Relaxed structures from a DFT study of P on Se's site in MgZn3Se4 (P-43m)

They can include metastable forms and reference structures, such as a clean host or a free molecule. Learned potentials proposed many of the starting structures, and made any amorphous part.

A periodic cell (Mg6PSe23Zn18, charge -1), relaxed in r2SCAN with forces of up to 0.17 eV/Å left:
48
Lattice="-5.7376 -5.7376 5.7376 -5.7376 5.7376 5.7376 -5.7376 0 -11.4751" pbc="T T T"
Zn -8.597 -0.009 -8.593
Se -9.999 -1.47 -7.197
Se -7.215 1.491 -7.216
Mg -5.758 0.005 -5.764
Mg -11.416 -5.684 -5.687
Zn -8.608 2.87 -5.733
Zn -8.723 -2.973 -5.616
P -10.037 -4.285 -4.281
Se -12.945 -1.467 -4.255
Se -7.208 -1.46 -4.282
Se -10.017 1.467 -4.26
Zn -11.384 -2.969 -2.97
Zn -5.768 -2.859 -2.867
Zn -14.337 -0.002 -2.851
Zn -8.618 -0.027 -2.867
Zn -2.869 0.002 -2.877
Zn -11.49 2.874 -2.857
Zn -5.753 2.863 -2.885
Se -7.213 -4.275 -1.473
Se -10.036 -1.457 -1.457
Se -4.274 -1.465 -1.467
Se -12.966 1.496 -1.456
Se -7.215 1.466 -1.469
Se -10.004 4.282 -1.476
Zn -8.615 -2.866 -0.028
Mg -11.512 0.008 0
Mg -5.74 0.007 0.002
Zn -8.632 2.871 -0.015
Se -10.01 -4.27 1.454
Se -12.962 -1.461 1.489
Se -7.215 -1.467 1.465
Se -10.024 1.47 1.474
Se -4.265 1.462 1.463
Se -7.212 4.26 1.461
Zn -14.459 0.109 2.759
Zn -5.74 -2.857 2.885
Zn -8.624 -0.01 2.868
Zn -5.733 2.864 2.873
Se -7.208 -4.281 4.263
Se -10.022 -1.478 4.275
Se -7.216 1.46 4.264
Se -4.286 4.264 4.268
Zn -8.587 -2.87 5.744
Mg -11.489 0.011 5.736
Mg -5.741 -0.014 5.742
Zn -8.61 2.863 5.745
Se -10.018 1.467 7.214
Se -7.206 4.27 7.189

A periodic cell (Mg6PSe23Zn18, charge +1), relaxed in r2SCAN:
48
Lattice="-5.7376 -5.7376 5.7376 -5.7376 5.7376 5.7376 -5.7376 0 -11.4751" pbc="T T T"
Se -6.546 -0.812 -9.681
Zn -8.52 0.197 -8.51
Se -7.306 1.545 -6.925
Zn -8.378 -2.614 -6.075
Mg -11.438 -0.024 -5.69
Mg -5.792 -0.023 -5.62
Zn -8.675 2.98 -5.556
Se -12.879 -1.551 -4.283
Se -7.34 -1.538 -4.224
Se -10.074 1.51 -4.199
P -10.585 -4.841 -3.89
Zn -2.886 -0.015 -2.95
Zn -11.56 -3.048 -2.77
Zn -8.712 -0.003 -2.814
Zn -5.772 2.891 -2.844
Zn -11.324 2.959 -2.7
Se -4.32 -1.483 -1.559
Se -7.294 -4.296 -1.463
Se -10.103 -1.515 -1.478
Se -7.206 1.416 -1.475
Se -12.938 1.461 -1.548
Se -9.95 4.181 -1.15
Zn -8.675 -2.877 -0.025
Mg -11.535 -0.036 0.027
Mg -5.719 -0.018 -0.012
Zn -8.529 2.714 0.127
Se -7.241 -1.463 1.394
Se -4.217 1.44 1.433
Se -10.048 -4.245 1.494
Se -10.034 1.383 1.518
Se -7.177 4.225 1.505
Se -13.003 -1.395 1.594
Zn -5.768 -2.829 2.741
Zn -11.56 2.771 2.839
Zn -5.669 2.848 2.824
Zn -8.616 -0.086 2.87
Zn -14.538 -0.07 3.009
Se -7.256 -4.2 4.128
Se -4.273 -1.419 4.149
Se -7.127 1.399 4.217
Se -10.018 -1.475 4.305
Zn -8.89 2.533 5.316
Zn -8.588 -2.862 5.723
Mg -11.537 -0.017 5.727
Se -9.976 1.47 7.163
Zn -8.548 -0.071 8.495
Se -9.931 -1.501 9.932
Mg -11.289 0.22 11.075

A periodic cell (Mg6PSe23Zn18, charge +3), relaxed in r2SCAN:
48
Lattice="-5.7376 -5.7376 5.7376 -5.7376 5.7376 5.7376 -5.7376 0 -11.4751" pbc="T T T"
Se -6.831 -0.899 -9.714
Se -7.493 1.493 -6.893
Zn -8.333 -2.507 -6.114
Mg -11.499 -0.044 -5.673
Zn -8.791 2.981 -5.561
Mg -5.897 0.143 -5.501
Se -12.83 -1.647 -4.219
Se -7.312 -1.517 -4.222
Se -10.118 1.504 -4.187
P -10.74 -5.329 -3.304
Zn -2.843 0.019 -2.885
Zn -8.735 -0.024 -2.845
Zn -11.461 2.862 -2.779
Zn -11.65 -3.138 -2.596
Se -10.163 4.67 -1.551
Se -7.201 -4.227 -1.494
Se -10.069 -1.59 -1.522
Se -4.275 -1.451 -1.545
Se -12.963 1.462 -1.499
Se -7.228 1.46 -1.543
Mg -11.436 -0.025 -0.073
Mg -5.741 -0.005 -0.054
Zn -8.644 -2.864 -0.014
Zn -8.274 2.58 0.274
Se -12.851 -1.517 1.423
Se -7.213 -1.467 1.377
Se -10.022 1.454 1.437
Se -4.291 1.503 1.388
Se -9.973 -4.238 1.513
Se -7.174 4.313 1.468
Zn -5.762 -2.856 2.737
Zn -13.995 -0.083 2.84
Zn -8.574 -0.048 2.816
Zn -11.473 2.862 2.819
Zn -5.696 2.894 2.818
Zn -11.395 -2.848 2.919
Zn -3.031 0.226 2.99
Se -7.195 -4.192 4.198
Se -4.344 -1.447 4.187
Se -7.122 1.422 4.2
Se -9.962 -1.429 4.276
Zn -8.894 2.52 5.313
Zn -8.58 -2.838 5.725
Mg -11.456 0.019 5.707
Se -9.934 1.474 7.184
Zn -8.513 -0.082 8.483
Se -9.933 -1.469 9.93
Mg -11.453 -0.005 11.144

A periodic cell (Mg6PSe23Zn18, atomic moments summing to 0.5 μB), relaxed in r2SCAN with forces of up to 0.18 eV/Å left:
48
Lattice="-5.7376 -5.7376 5.7376 -5.7376 5.7376 5.7376 -5.7376 0 -11.4751" pbc="T T T"
Se -7.192 -1.443 -10
Zn -8.612 0 -8.589
Se -7.223 1.48 -7.2
Mg -11.454 -5.676 -5.698
Zn -8.698 -2.961 -5.722
Mg -5.756 -0.007 -5.744
Zn -8.61 2.868 -5.724
Se -7.237 -1.495 -4.288
Se -10.016 1.464 -4.268
P -9.931 -4.199 -4.185
Zn -11.472 -2.964 -2.955
Zn -5.752 -2.871 -2.874
Zn -8.619 -0.023 -2.873
Zn -2.87 -0.003 -2.866
Zn -11.47 2.868 -2.862
Zn -5.744 2.856 -2.874
Se -7.23 -4.279 -1.49
Se -10.038 -1.496 -1.492
Se -4.283 -1.465 -1.467
Se -12.953 1.48 -1.48
Se -7.217 1.455 -1.474
Se -10.007 4.266 -1.46
Se -15.75 -1.437 -1.438
Zn -8.617 -2.875 -0.018
Mg -11.503 -0.01 -0.013
Mg -5.742 0.01 0.009
Zn -8.613 2.859 0
Se -10.012 -4.278 1.464
Se -12.948 -1.474 1.479
Se -7.222 -1.469 1.458
Se -10.023 1.46 1.459
Se -4.273 1.48 1.481
Se -7.208 4.271 1.469
Zn -14.427 0.015 2.795
Zn -5.741 -2.859 2.861
Zn -8.622 -0.002 2.865
Zn -5.743 2.882 2.883
Se -7.204 -4.255 4.277
Se -10.021 -1.469 4.268
Se -4.279 -1.468 4.267
Se -7.215 1.473 4.267
Zn -8.615 -2.857 5.741
Mg -11.488 0.009 5.73
Mg -5.748 -0.002 5.738
Zn -8.601 2.881 5.739
Se -7.218 -1.467 7.21
Se -10.012 1.476 7.2
Zn -8.606 0.002 8.606

A periodic cell (Mg6PSe23Zn18, charge +2, atomic moments summing to 0.5 μB), relaxed in r2SCAN:
48
Lattice="-5.7376 -5.7376 5.7376 -5.7376 5.7376 5.7376 -5.7376 0 -11.4751" pbc="T T T"
Se -6.567 -0.823 -9.586
Zn -8.631 0.251 -8.489
Se -7.293 1.526 -6.937
Zn -8.31 -2.543 -6.121
Mg -11.444 -0.015 -5.708
Mg -5.762 -0.02 -5.59
Zn -8.649 2.977 -5.564
Se -7.317 -1.531 -4.227
Se -10.036 1.488 -4.229
P -10.681 -4.935 -3.681
Zn -2.878 -0.009 -2.936
Zn -11.652 -2.95 -2.788
Zn -8.688 -0.008 -2.814
Zn -5.748 2.863 -2.835
Zn -11.261 2.857 -2.682
Se -4.319 -1.471 -1.561
Se -7.287 -4.284 -1.499
Se -15.651 -1.481 -1.518
Se -10.098 -1.533 -1.509
Se -7.206 1.421 -1.474
Se -12.933 1.459 -1.549
Se -9.94 4.181 -1.166
Zn -8.66 -2.881 -0.041
Mg -11.503 -0.03 0.011
Mg -5.729 -0.023 -0.012
Zn -8.498 2.731 0.137
Se -7.24 -1.475 1.389
Se -4.245 1.475 1.422
Se -10.016 -4.239 1.493
Se -10.012 1.391 1.496
Se -7.17 4.251 1.513
Se -12.963 -1.414 1.57
Zn -5.768 -2.841 2.728
Zn -11.524 2.777 2.818
Zn -5.682 2.873 2.838
Zn -8.606 -0.087 2.851
Zn -14.438 -0.133 3.001
Se -4.282 -1.426 4.146
Se -7.25 -4.182 4.161
Se -7.13 1.409 4.209
Se -10.028 -1.457 4.283
Zn -8.914 2.521 5.289
Zn -8.625 -2.833 5.708
Mg -11.544 -0.01 5.712
Se -9.988 1.474 7.149
Se -7.178 -1.518 7.174
Zn -8.572 -0.031 8.49
Mg -11.446 0.071 11.089

A periodic cell (Mg6PSe23Zn18, charge +5), relaxed in r2SCAN:
48
Lattice="-5.7376 -5.7376 5.7376 -5.7376 5.7376 5.7376 -5.7376 0 -11.4751" pbc="T T T"
Se -7.196 1.417 -7.223
Zn -8.375 -2.365 -5.986
Zn -8.638 2.565 -5.72
Mg -5.77 0.058 -5.624
Se -7.203 -1.453 -4.181
Se -10.041 1.421 -4.188
Zn -11.154 3.244 -3.181
Zn -2.954 0.116 -2.855
Zn -8.567 0.029 -2.809
Zn -11.793 -2.515 -2.528
Zn -5.403 2.624 -2.486
Se -9.97 -1.463 -1.458
Se -7.204 -4.162 -1.43
Se -4.274 -1.392 -1.441
Se -7.238 1.543 -1.437
Se -15.57 -1.341 -1.315
Se -10.078 4.259 -1.336
Se -13.225 1.29 -1.228
Mg -5.773 0.019 0.027
Zn -8.582 -2.803 0.085
Mg -11.274 0.045 0.063
Zn -8.601 2.868 0.099
P -14.678 0.19 0.188
Se -13.235 -1.239 1.309
Se -10.034 -4.182 1.46
Se -7.213 -1.418 1.513
Se -4.298 1.543 1.478
Se -7.272 4.374 1.506
Se -1.583 -1.505 1.584
Se -9.964 1.506 1.563
Zn -6.114 2.6 2.557
Zn -5.815 -2.846 2.887
Zn -8.577 0.008 2.908
Zn -2.98 0.073 2.868
Zn -11.403 2.897 2.908
Zn -14.083 -0.237 3.406
Se -4.354 -1.403 4.244
Se -7.255 -4.201 4.299
Se -9.991 -1.371 4.341
Se -7.249 1.55 4.351
Mg -6.474 5.103 5.152
Mg -5.764 0.054 5.736
Zn -8.646 -2.834 5.758
Mg -11.516 0.049 5.765
Zn -8.746 2.875 5.769
Se -7.198 -1.454 7.177
Se -10.111 1.532 7.226
Zn -8.664 0.032 8.307

A periodic cell (Mg6PSe23Zn18, charge +4, atomic moments summing to 0.5 μB), relaxed in r2SCAN:
48
Lattice="-5.7376 -5.7376 5.7376 -5.7376 5.7376 5.7376 -5.7376 0 -11.4751" pbc="T T T"
Se -7.136 -1.257 -9.76
P -5.424 0.138 -9.158
Se -7.366 1.508 -7.047
Zn -8.301 -2.508 -6.075
Mg -11.506 0.004 -5.696
Mg -5.782 0.114 -5.618
Zn -8.717 2.98 -5.603
Se -7.202 -1.475 -4.258
Se -10.013 1.456 -4.257
Zn -8.624 -0.009 -2.87
Zn -2.837 0.052 -2.885
Zn -11.51 2.629 -2.868
Zn -11.849 -2.628 -2.555
Se -10.166 4.605 -1.818
Se -9.98 -1.551 -1.537
Se -15.685 -1.467 -1.509
Se -4.25 -1.41 -1.532
Se -7.21 1.5 -1.535
Se -7.106 -4.179 -1.434
Se -12.951 1.41 -1.413
Mg -5.756 -0.008 -0.057
Zn -8.609 -2.873 0.022
Mg -11.335 -0.01 -0.025
Zn -8.208 2.573 0.334
Se -12.823 -1.497 1.413
Se -7.209 -1.451 1.411
Se -4.314 1.5 1.396
Se -9.957 -4.253 1.475
Se -9.965 1.474 1.479
Se -7.144 4.358 1.471
Zn -5.76 -2.824 2.779
Zn -11.409 2.896 2.822
Zn -5.693 2.906 2.818
Zn -11.369 -2.867 2.887
Zn -8.563 -0.046 2.86
Zn -3.133 0.201 3.001
Zn -13.74 -0.232 3.129
Se -7.208 -4.173 4.226
Se -7.125 1.464 4.206
Se -4.347 -1.457 4.27
Se -9.984 -1.429 4.27
Zn -8.863 2.586 5.344
Mg -5.997 5.497 5.354
Zn -8.642 -2.855 5.716
Mg -11.368 0.06 5.766
Se -7.24 -1.482 7.188
Se -9.915 1.568 7.223
Zn -8.598 0.016 8.552

A periodic cell (Mg6PSe23Zn18, charge +4, atomic moments summing to 0.5 μB), relaxed in r2SCAN:
48
Lattice="-5.7376 -5.7376 5.7376 -5.7376 5.7376 5.7376 -5.7376 0 -11.4751" pbc="T T T"
Se -7.058 -1.153 -9.76
P -5.326 0.209 -9.15
Se -7.394 1.491 -7.044
Zn -8.319 -2.54 -6.121
Mg -5.816 0.089 -5.619
Zn -8.725 2.982 -5.624
Se -7.239 -1.516 -4.283
Se -10.028 1.46 -4.282
Zn -8.65 -0.028 -2.906
Zn -2.845 0.04 -2.935
Zn -11.495 2.679 -2.895
Zn -11.822 -2.727 -2.599
Se -10.143 4.624 -1.806
Se -9.999 -1.57 -1.568
Se -4.256 -1.411 -1.566
Se -7.222 1.484 -1.576
Se -12.935 1.416 -1.474
Se -7.09 -4.175 -1.429
Mg -11.349 -0.015 -0.066
Mg -5.767 -0.014 -0.092
Zn -8.625 -2.871 -0.006
Zn -8.204 2.55 0.304
Se -9.976 -4.261 1.442
Se -12.831 -1.492 1.389
Se -7.219 -1.453 1.377
Se -9.975 1.465 1.442
Se -4.328 1.494 1.362
Se -7.146 4.337 1.445
Zn -5.764 -2.833 2.729
Zn -8.569 -0.047 2.829
Zn -11.415 2.884 2.793
Zn -5.693 2.893 2.8
Zn -11.376 -2.873 2.857
Zn -3.144 0.21 2.975
Zn -13.703 -0.242 3.142
Se -7.224 -4.171 4.169
Se -4.352 -1.468 4.222
Se -9.987 -1.435 4.242
Se -7.133 1.456 4.188
Zn -8.881 2.58 5.307
Mg -6.018 5.494 5.279
Zn -8.649 -2.867 5.682
Mg -11.36 0.047 5.761
Mg -5.769 -0.013 5.754
Se -7.215 -1.531 7.16
Se -9.896 1.557 7.198
Zn -8.565 -0.013 8.503
Se -9.941 -1.464 9.932

A periodic cell (Mg6PSe23Zn18, charge +4, atomic moments summing to 0.5 μB), relaxed in r2SCAN with forces of up to 0.18 eV/Å left:
48
Lattice="-5.7376 -5.7376 5.7376 -5.7376 5.7376 5.7376 -5.7376 0 -11.4751" pbc="T T T"
Se -7.247 1.384 -7.27
Zn -8.295 -2.583 -6.106
Mg -5.791 0 -5.693
Zn -8.575 2.611 -5.717
Se -7.252 -1.512 -4.267
Se -10.035 1.438 -4.288
Zn -11.409 2.958 -3.024
Zn -8.63 -0.012 -2.915
Zn -2.976 0.009 -2.868
Zn -11.865 -2.532 -2.563
Zn -5.509 2.588 -2.564
Se -12.795 1.522 -1.59
Se -7.228 -4.206 -1.467
Se -9.995 -1.521 -1.531
Se -4.34 -1.453 -1.487
Se -7.299 1.472 -1.477
Se -10.096 4.239 -1.435
Se -15.449 -1.101 -1.103
Mg -11.29 0.096 -0.091
Zn -8.632 -2.852 0.037
Mg -5.812 -0.021 -0.018
Zn -8.65 2.877 0.029
P -14.588 0.121 0.63
Se -10.062 -4.251 1.434
Se -12.995 -1.351 1.356
Se -1.597 -1.492 1.505
Se -7.269 -1.448 1.464
Se -9.986 1.479 1.506
Se -4.359 1.49 1.478
Se -7.285 4.327 1.466
Zn -6.204 2.529 2.557
Zn -5.827 -2.849 2.826
Zn -3.037 -0.022 2.846
Zn -11.462 2.86 2.838
Zn -8.643 -0.039 2.883
Zn -14.185 -0.207 3.294
Se -7.34 -4.177 4.227
Se -4.357 -1.509 4.267
Se -10.067 -1.435 4.293
Se -7.301 1.449 4.342
Mg -6.245 5.487 5.446
Mg -11.528 0.02 5.745
Mg -5.772 -0.017 5.733
Zn -8.749 2.878 5.725
Zn -8.723 -2.846 5.758
Se -7.31 -1.438 7.189
Se -10.112 1.506 7.203
Zn -8.542 0.229 8.448

A periodic cell (Mg6PSe23Zn18, charge +3), relaxed in r2SCAN:
48
Lattice="-5.7376 -5.7376 5.7376 -5.7376 5.7376 5.7376 -5.7376 0 -11.4751" pbc="T T T"
Se -6.662 -0.834 -9.692
Se -7.488 1.514 -6.907
Zn -8.353 -2.492 -6.148
Mg -11.48 -0.032 -5.699
Zn -8.788 3.008 -5.572
Mg -5.933 0.123 -5.491
Se -12.806 -1.626 -4.234
Se -7.354 -1.534 -4.224
Se -10.12 1.527 -4.201
P -10.635 -5.302 -3.115
Zn -2.865 0.041 -2.955
Zn -8.728 0.009 -2.87
Zn -11.405 2.859 -2.711
Zn -11.631 -3.063 -2.536
Se -4.274 -1.425 -1.572
Se -7.231 1.496 -1.56
Se -7.223 -4.241 -1.532
Se -10.054 -1.532 -1.502
Se -12.975 1.471 -1.51
Se -10.147 4.59 -1.412
Mg -11.437 0.02 -0.058
Mg -5.745 0.027 -0.085
Zn -8.632 -2.865 -0.039
Zn -8.314 2.699 0.194
Se -7.201 -1.452 1.338
Se -12.836 -1.505 1.409
Se -10 1.508 1.415
Se -4.258 1.506 1.35
Se -9.999 -4.218 1.47
Se -7.14 4.323 1.472
Zn -5.741 -2.83 2.7
Zn -14.053 -0.006 2.688
Zn -8.559 -0.025 2.774
Zn -11.482 2.869 2.813
Zn -5.663 2.868 2.8
Zn -11.385 -2.83 2.911
Zn -2.962 0.243 2.929
Se -7.25 -4.127 4.13
Se -4.323 -1.405 4.126
Se -9.957 -1.388 4.247
Se -7.117 1.435 4.185
Mg -5.916 5.638 5.233
Zn -8.911 2.524 5.269
Zn -8.586 -2.781 5.718
Mg -11.471 0.036 5.679
Se -9.932 1.486 7.15
Zn -8.499 -0.059 8.449
Se -9.925 -1.444 9.909

A periodic cell (Mg6PSe23Zn18, charge +3), relaxed in r2SCAN with forces of up to 0.17 eV/Å left:
48
Lattice="-5.7376 -5.7376 5.7376 -5.7376 5.7376 5.7376 -5.7376 0 -11.4751" pbc="T T T"
P -4.724 0.088 -8.9
Se -6.521 1.15 -7.875
Se -10.005 4.227 -7.199
Zn -8.321 -2.466 -6.097
Mg -5.638 -0.004 -5.661
Zn -8.987 3.319 -5.254
Se -7.253 -1.388 -4.268
Se -10.058 1.45 -4.26
Zn -5.642 -2.716 -2.924
Zn -11.77 2.602 -2.935
Zn -8.613 0.107 -2.837
Zn -2.783 0.104 -2.806
Zn -11.665 -2.317 -2.726
Se -10.266 4.1 -1.626
Se -4.249 -1.351 -1.512
Se -7.167 1.501 -1.482
Se -9.947 -1.393 -1.43
Se -13.113 1.347 -1.362
Se -7.005 -4.025 -1.345
Mg -11.456 0.039 0.044
Mg -5.712 0.028 0.021
Zn -8.569 -2.798 0.088
Zn -8.398 2.786 0.119
Se -10.017 1.564 1.422
Se -9.961 -4.223 1.478
Se -7.189 -1.405 1.499
Se -4.252 1.54 1.462
Se -7.196 4.331 1.495
Se -12.924 -1.35 1.609
Zn -2.907 -0.09 2.606
Zn -8.629 0.033 2.818
Zn -11.408 -2.856 2.918
Zn -5.772 -2.851 2.879
Zn -5.782 2.844 2.87
Zn -13.975 0.418 2.954
Se -9.964 -1.442 4.243
Se -4.286 -1.354 4.202
Se -7.277 1.487 4.207
Se -7.083 -4.258 4.405
Zn -8.81 2.761 5.593
Zn -8.604 -2.864 5.704
Mg -11.449 -0.045 5.721
Mg -5.778 0.091 5.651
Mg -5.856 5.48 5.825
Se -7.289 -1.317 7.14
Se -7.407 3.998 7.113
Se -10.116 1.476 7.208
Zn -8.76 0.052 8.573

A periodic cell (Mg6PSe23Zn18, charge +1), relaxed in r2SCAN:
48
Lattice="-5.7376 -5.7376 5.7376 -5.7376 5.7376 5.7376 -5.7376 0 -11.4751" pbc="T T T"
Mg -5.802 -0.062 -11.379
Se -7.42 1.503 -7.1
Zn -8.302 -2.566 -6.063
Mg -5.793 0.131 -5.765
Mg -11.502 -0.014 -5.653
Zn -8.703 2.949 -5.656
Se -7.178 -1.454 -4.281
Se -12.877 -1.564 -4.183
Se -10.063 1.516 -4.217
P -10.308 -4.893 -3.646
Zn -11.614 2.968 -3.008
Zn -14.323 -0.059 -2.881
Zn -8.661 0.008 -2.891
Zn -2.847 0.034 -2.838
Zn -11.484 -3.081 -2.745
Se -10.282 4.823 -2.023
Se -9.97 -1.52 -1.515
Se -4.256 -1.444 -1.509
Se -12.891 1.467 -1.5
Se -7.185 1.464 -1.526
Se -7.057 -4.201 -1.422
Se -15.769 -1.415 -1.431
Mg -11.391 -0.03 -0.07
Zn -8.571 -2.846 -0.013
Mg -5.717 -0.015 -0.018
Zn -8.243 2.561 0.301
Se -9.954 -4.276 1.443
Se -12.826 -1.486 1.429
Se -1.702 -1.49 1.403
Se -7.171 -1.479 1.467
Se -9.988 1.441 1.467
Se -4.311 1.498 1.463
Se -7.169 4.291 1.51
Zn -13.906 0.285 2.625
Zn -5.743 -2.943 2.846
Zn -11.381 -2.869 2.856
Zn -8.554 -0.042 2.895
Zn -2.956 0.029 2.873
Zn -11.407 2.907 2.851
Zn -5.706 2.869 2.938
Se -7.178 -4.275 4.314
Se -9.951 -1.496 4.277
Se -4.344 -1.484 4.281
Se -7.194 1.446 4.291
Mg -11.422 -0.051 5.728
Zn -8.695 2.798 5.675
Zn -8.567 -2.875 5.785
Se -9.995 1.408 7.218

A periodic cell (Mg6PSe23Zn18, charge +3), relaxed in r2SCAN:
48
Lattice="-5.7376 -5.7376 5.7376 -5.7376 5.7376 5.7376 -5.7376 0 -11.4751" pbc="T T T"
Se -7.095 -0.965 -9.769
Se -7.499 1.49 -6.892
Zn -8.348 -2.52 -6.077
Mg -11.52 -0.014 -5.642
Mg -5.834 0.133 -5.605
Zn -8.786 2.984 -5.545
Se -12.889 -1.605 -4.229
Se -7.243 -1.496 -4.247
Se -10.113 1.51 -4.168
P -10.993 -5.296 -3.602
Zn -14.238 -0.051 -2.935
Zn -8.727 -0.061 -2.851
Zn -2.824 0.031 -2.877
Zn -11.576 2.893 -2.899
Zn -11.736 -3.159 -2.7
Se -10.193 4.847 -1.887
Se -10.076 -1.659 -1.577
Se -7.235 1.456 -1.551
Se -4.254 -1.43 -1.543
Se -12.926 1.482 -1.465
Se -7.065 -4.165 -1.384
Mg -11.381 -0.049 -0.099
Mg -5.75 -0.016 -0.057
Zn -8.648 -2.846 0.005
Zn -8.229 2.545 0.311
Se -12.837 -1.491 1.428
Se -7.213 -1.462 1.408
Se -9.992 1.431 1.446
Se -4.33 1.488 1.404
Se -9.957 -4.266 1.487
Se -7.168 4.334 1.45
Zn -5.779 -2.864 2.779
Zn -11.418 2.879 2.805
Zn -5.716 2.894 2.811
Zn -11.382 -2.883 2.883
Zn -8.574 -0.062 2.862
Zn -3.124 0.215 3.057
Zn -13.702 -0.207 3.154
Se -7.191 -4.216 4.231
Se -7.134 1.439 4.217
Se -9.976 -1.462 4.287
Se -4.393 -1.467 4.269
Zn -8.853 2.59 5.361
Zn -8.603 -2.872 5.745
Mg -11.342 0.041 5.793
Se -9.873 1.537 7.244
Se -9.928 -1.5 9.912
Mg -11.431 -0.058 11.152

A periodic cell (Mg12PSe47Zn36, charge +3), relaxed in r2SCAN:
96
Lattice="5.7376 11.4751 5.7376 5.7376 5.7376 -11.4751 -5.7376 11.4751 -5.7376" pbc="T T T"
P 0.741 17.625 -14.817
Zn 0.055 14.309 -14.313
Se 1.311 16.162 -13.061
Se 4.243 12.911 -12.888
Zn 2.829 20.079 -11.452
Zn 2.876 8.62 -11.432
Mg 5.726 11.41 -11.396
Mg 5.741 22.937 -11.444
Mg -0.154 17.347 -11.246
Zn 3.181 14.052 -11.087
Se 1.464 12.869 -9.952
Se 7.186 12.946 -9.999
Se 4.289 15.813 -9.961
Se 4.286 21.443 -10.018
Se 7.214 24.448 -9.99
Se 4.35 9.851 -9.915
Se -1.493 15.681 -9.946
Se 1.486 18.709 -9.934
Zn 2.927 11.377 -8.552
Zn 8.533 11.417 -8.645
Zn 0.039 14.335 -8.575
Zn 5.749 14.365 -8.588
Zn 5.742 20.05 -8.596
Zn 2.909 22.913 -8.635
Zn 8.58 22.918 -8.585
Zn 2.849 17.227 -8.526
Zn 2.718 5.953 -8.396
Zn 5.582 8.356 -8.339
Se 7.166 9.902 -7.241
Se 1.415 10.027 -7.191
Se -1.473 12.885 -7.228
Se 4.299 12.926 -7.216
Se 1.472 15.718 -7.178
Se 7.222 15.801 -7.22
Se 4.291 18.672 -7.187
Se 1.498 21.508 -7.207
Se 7.215 21.453 -7.198
Se 4.283 24.461 -7.244
Se 4.011 7.281 -6.865
Zn 8.292 13.99 -6.119
Zn -2.546 14.678 -6.119
Zn 2.88 20.079 -5.76
Mg 5.745 22.949 -5.788
Mg 5.726 11.412 -5.737
Mg 0.03 11.512 -5.712
Zn 2.891 14.31 -5.746
Mg 0.012 17.213 -5.728
Mg 5.729 17.209 -5.696
Zn 2.674 8.768 -5.514
Se -1.358 9.881 -4.324
Se 1.49 12.949 -4.253
Se 7.222 12.93 -4.276
Se -1.481 15.717 -4.269
Se 4.26 15.724 -4.283
Se 1.497 18.662 -4.297
Se 7.183 18.712 -4.261
Se 4.281 21.494 -4.317
Se 1.392 7.174 -4.188
Se 4.256 10.051 -4.186
Se 10.378 16.318 -3.969
Zn 0.006 20.045 -2.96
Zn 2.868 22.942 -2.973
Zn 2.868 5.762 -2.863
Zn -2.505 11.343 -2.915
Zn 0.067 14.357 -2.877
Zn 5.705 14.35 -2.888
Zn 2.874 17.194 -2.887
Zn 5.7 20.107 -2.876
Zn 5.737 8.634 -2.819
Zn 2.873 11.514 -2.811
Zn 0.038 8.562 -2.748
Se 1.557 21.386 -1.565
Se 1.409 4.282 -1.499
Se 4.271 7.197 -1.453
Se -1.483 12.983 -1.522
Se 7.203 15.716 -1.49
Se 1.465 15.771 -1.466
Se -1.441 18.604 -1.536
Se 4.284 18.655 -1.497
Se 1.472 10.015 -1.433
Se 4.28 12.973 -1.448
Zn 2.865 8.587 0
Mg 0.001 11.507 -0.025
Mg 5.736 11.47 -0.02
Zn 8.599 14.349 -0.01
Zn 2.86 14.361 -0.009
Mg 5.737 17.2 -0.01
Zn 2.903 20.015 -0.029
Se 7.198 12.949 1.437
Se 4.275 9.993 1.452
Se 1.467 12.954 1.452
Se 4.242 15.773 1.458
Zn 2.897 11.493 2.798
Zn 5.715 14.346 2.782
Se 4.263 12.994 4.234
Mg 5.741 11.367 5.368
